According to r²SCAN+rVV10, amorphous As33Se43S24 (remark: a learned potential made the glass) has an average As Born effective charge Z* of 1.82 e, an average S Born effective charge Z* of -1.13 e and an average Se Born effective charge Z* of -0.76 e.